Formula  Space group  System  Functional  Remark  Result
ZnSbAs  P3m1, No. 156  -  optB86b-vdW  -  D(E) averaged from about 0.2 eV below to about 0.2 eV above EF 0.384 states/eV per atom; mean magnitude of the group velocity on the Fermi surface 9.057 10⁵ m/s
Y2AuZn  P4/mmm, No. 123  -  MACE-MPA-0 (machine-learned potential)  -  atomic volume 23 Å^3/atom
Ba2AgAuSb2  P-6m2  -  hybrid DFT (HSE06)  -  D(E) averaged from about 0.2 eV below to about 0.2 eV above EF 0.015 states/eV per atom
alpha-selenium dioxide  -  -  rVV10  -  frequency of the lowest Γ-point optical mode (negative values denote imaginary frequencies) 23.33 cm^-1
Mg2HgZn2S5  R3m  -  DFT (PBEsol)  -  second-order elastic constant C13 44.44 GPa; second-order elastic constant C33 116.2 GPa; second-order elastic constant C44 17.24 GPa; νH 0.351; polycrystalline longitudinal elastic wave velocity vl 4.745 km s⁻¹; transverse acoustic velocity vT in polycrystalline form 2.272 km s⁻¹
OsPdSb  F-43m, No. 216  -  PET-OMat-S (machine-learned potential)  -  Hill shear modulus 43.33 GPa; E_VRH 119.8 GPa; second-order elastic constant C11 229.9 GPa; second-order elastic constant C12 139.9 GPa; second-order elastic constant C44 42.27 GPa; νH 0.383
BaZrSb2O8  P-3m1, No. 164  -  DFT (r2SCAN)  -  atomic volume 18 Å^3/atom
InGeGaTe3  P3m1, No. 156  -  SevenNet-0 (machine-learned potential)  -  frequency of the lowest Γ-point optical mode (negative values denote imaginary frequencies) 23.60 cm^-1
KNaMg2As2  P4mm, No. 99  -  PET-OMAD-S (machine-learned potential)  -  second-order elastic constant C44 11.30 GPa; νH 0.262; polycrystalline longitudinal elastic wave velocity vl 4.218 km s⁻¹; transverse acoustic velocity vT in polycrystalline form 2.396 km s⁻¹; θD^el 272.2 K
Sc4Zr2In2ON  I4/mmm  -  DFT (PBEsol)  -  lattice parameter along the a axis 6.216 Å; c lattice constant 8.940 Å; crystallographic density Dx 5.979 g cm⁻³; mean distance to the closest neighbouring atom 2.377 Å
HfTi3CN2  Imm2, No. 44  -  DFT (PBEsol)  -  atomic volume 12 Å^3/atom
Sc3Ag2Zn  P4/mmm, No. 123  -  DFT (r2SCAN)  without LO-TO splitting  ω_max(Γ) 209 cm^-1
CdMgSe2  P4/mmm, No. 123  -  TM  -  calculated bandgap 0.0 eV
ZrCuSi2  P4/nmm, No. 129  using the ZrCuGe2 cell parameters  DFT (r2SCAN)  without LO-TO splitting  ω_max(Γ) 323 cm^-1
3R-MoS2  R3m  +2% uniaxial strain along [0001]  r2SCAN+rVV10  -  energy difference ΔE with respect to the unstrained lattice 0.629 meV per atom; uniaxial stress (+ tensile, − compressive) 0.762 GPa
In4SnO8  C2/m  -  DD-RSH-CAM  -  calculated lowest direct band-gap energy E_dir 4.141 eV
WVS3Se  P3m1, No. 156  -  MS2  -  calculated bandgap 0.0 eV
Be4SeTe3  P-4m2, No. 115  external pressure of 4 GPa  DFT (LDA)  without LO-TO splitting  ω_max(Γ) 600 cm^-1
Ti5HfN6  P-3m1  -  DFT (LDA)  doubtful: it includes the strain energy of another functional's geometry  formation energy per atom -2.2 eV per atom
In2AlAs2Sb  I-4m2, No. 119  external pressure of 4.5 GPa  r2SCAN+D3(BJ)  -  atomic volume 26 Å^3/atom
TiHfO4  I4_1/a, No. 88  -  DFT (r2SCAN)  -  frequency of the lowest Γ-point optical mode (negative values denote imaginary frequencies) 128.9 cm^-1
Pt4AlGa3Ge4  P-43m, No. 215  +1% strain applied along the [001] axis  hybrid DFT (HSE06)  -  D(E) averaged from about 0.4 eV below to about 0.4 eV above EF 0.256 states/eV per atom; energy difference ΔE with respect to the unstrained lattice 0.300 meV per atom; uniaxial stress (+ tensile, − compressive) 0.552 GPa
W3Rh  Pm-3m, No. 221  -  DFT (PBEsol)  -  D(E) averaged from about 0.2 eV below to about 0.2 eV above EF 0.976 states/eV per atom; mean magnitude of the group velocity on the Fermi surface 5.892 10⁵ m/s; Hill shear modulus 94.16 GPa; E_VRH 256.6 GPa; second-order elastic constant C11 374.5 GPa; second-order elastic constant C12 279.3 GPa
Be2SnGeP2As2  C2  -  optPBE-vdW  -  hole conductivity effective mass (directional harmonic mean) 0.189 m0; frequency of the highest optical mode at Γ in the computed cell 547.8 cm^-1; ΔH_mix relative to BeSnPAs (I212121) and BeGePAs (I212121) 10.56 meV per atom